{"formula": "MnMo2O8", "sg": "P-1", "xc": "r2SCAN+U+rVV10", "specific heat capacity at constant volume cV (T = 298 K) [J g⁻¹ K⁻¹]": 0.516}
{"formula": "YScSe3", "sg": "Pnma", "xc": "r2SCAN", "specific heat capacity at constant volume cV (T = 298 K) [J g⁻¹ K⁻¹]": 0.320}
{"formula": "SrTb2O4", "sg": "Pnma", "xc": "r2SCAN", "specific heat capacity at constant volume cV (T = 298 K) [J g⁻¹ K⁻¹]": 0.314}
{"formula": "Mn2ZrSnO6", "sg": "R3", "xc": "r2SCAN+U", "specific heat capacity at constant volume cV (T = 298 K) [J g⁻¹ K⁻¹]": 0.476}
{"formula": "MgZn2Te3", "sg": "Cc", "xc": "r2SCAN+rVV10", "specific heat capacity at constant volume cV (T = 298 K) [J g⁻¹ K⁻¹]": 0.266}
{"formula": "RbCeS2", "sg": "R-3m", "xc": "r2SCAN+rVV10", "specific heat capacity at constant volume cV (T = 298 K) [J g⁻¹ K⁻¹]": 0.328}
{"formula": "Cu4O(PO4)2", "sg": "Pnma", "xc": "r2SCAN", "specific heat capacity at constant volume cV (T = 298 K) [J g⁻¹ K⁻¹]": 0.564}
{"formula": "AuF2", "sg": "Immm", "xc": "r2SCAN+rVV10", "specific heat capacity at constant volume cV (T = 298 K) [J g⁻¹ K⁻¹]": 0.285}
{"formula": "Cu2SiS3", "sg": "Fdd2", "xc": "r2SCAN", "specific heat capacity at constant volume cV (T = 298 K) [J g⁻¹ K⁻¹]": 0.519}
{"formula": "rock-salt NaBr", "xc": "r2SCAN+rVV10", "specific heat capacity at constant volume cV (T = 298 K) [J g⁻¹ K⁻¹]": 0.470}
{"formula": "Ba2Sr2As2O", "sg": "I4/mmm", "xc": "r2SCAN+rVV10", "specific heat capacity at constant volume cV (T = 298 K) [J g⁻¹ K⁻¹]": 0.271}
{"formula": "Ba2SrB2S6", "sg": "C2/m", "xc": "r2SCAN+rVV10", "specific heat capacity at constant volume cV (T = 298 K) [J g⁻¹ K⁻¹]": 0.401}
{"formula": "Cs3PuO4(OH)2·3H2O", "sg": "C2/c", "xc": "r2SCAN", "specific heat capacity at constant volume cV (T = 298 K) [J g⁻¹ K⁻¹]": 0.409}
{"formula": "Rb2HgSnTe4", "sg": "I-42m", "xc": "r2SCAN+rVV10", "specific heat capacity at constant volume cV (T = 298 K) [J g⁻¹ K⁻¹]": 0.196}
{"formula": "Mg2V3O8", "sg": "C2/m", "xc": "r2SCAN+U", "specific heat capacity at constant volume cV (T = 298 K) [J g⁻¹ K⁻¹]": 0.721}
{"formula": "Ag2ZnSiTe4", "sg": "I-4", "xc": "r2SCAN+rVV10", "specific heat capacity at constant volume cV (T = 298 K) [J g⁻¹ K⁻¹]": 0.232}
{"formula": "Be2SnGeAs4", "sg": "I-4", "xc": "r2SCAN", "specific heat capacity at constant volume cV (T = 298 K) [J g⁻¹ K⁻¹]": 0.339}
{"formula": "α-CdSO4", "sg": "Pmn21", "xc": "r2SCAN", "specific heat capacity at constant volume cV (T = 298 K) [J g⁻¹ K⁻¹]": 0.479}
{"formula": "SrZnCr2O8", "sg": "R-3", "xc": "r2SCAN", "specific heat capacity at constant volume cV (T = 298 K) [J g⁻¹ K⁻¹]": 0.571}
{"formula": "MnF4", "sg": "I41/a", "xc": "r2SCAN+U", "specific heat capacity at constant volume cV (T = 298 K) [J g⁻¹ K⁻¹]": 0.738}
{"formula": "Gd(OH)2Cl", "sg": "P2_1/m", "xc": "r2SCAN", "specific heat capacity at constant volume cV (T = 298 K) [J g⁻¹ K⁻¹]": 0.448}
{"formula": "MgMn2O4", "sg": "I4_1/a", "xc": "r2SCAN+U", "specific heat capacity at constant volume cV (T = 298 K) [J g⁻¹ K⁻¹]": 0.658}
{"formula": "Li2TeO4", "sg": "P4_122", "xc": "r2SCAN", "specific heat capacity at constant volume cV (T = 298 K) [J g⁻¹ K⁻¹]": 0.611}
{"formula": "Ca2ZrSnO6", "sg": "R3", "xc": "r2SCAN", "specific heat capacity at constant volume cV (T = 298 K) [J g⁻¹ K⁻¹]": 0.511}
{"formula": "RbAuBr3", "sg": "C2/m", "xc": "r2SCAN+rVV10", "specific heat capacity at constant volume cV (T = 298 K) [J g⁻¹ K⁻¹]": 0.234}
{"formula": "AgAlGeSe4", "sg": "I-4", "xc": "r2SCAN+rVV10", "specific heat capacity at constant volume cV (T = 298 K) [J g⁻¹ K⁻¹]": 0.310}
{"formula": "Ca3Fe2N4", "sg": "Imm2", "xc": "r2SCAN", "specific heat capacity at constant volume cV (T = 298 K) [J g⁻¹ K⁻¹]": 0.616}
{"formula": "SrCaIn4O8", "sg": "R3m", "xc": "r2SCAN", "specific heat capacity at constant volume cV (T = 298 K) [J g⁻¹ K⁻¹]": 0.399}
{"formula": "Ta2VO6", "sg": "C2/m", "xc": "r2SCAN+U", "specific heat capacity at constant volume cV (T = 298 K) [J g⁻¹ K⁻¹]": 0.332}
{"formula": "MnVSbO6", "sg": "Pbcn", "xc": "r2SCAN+U", "specific heat capacity at constant volume cV (T = 298 K) [J g⁻¹ K⁻¹]": 0.505}
{"formula": "Ba7Cl2F12", "sg": "P-6", "xc": "r2SCAN", "specific heat capacity at constant volume cV (T = 298 K) [J g⁻¹ K⁻¹]": 0.389}
{"formula": "SrMnAsF", "sg": "P4/nmm", "xc": "r2SCAN", "specific heat capacity at constant volume cV (T = 298 K) [J g⁻¹ K⁻¹]": 0.394}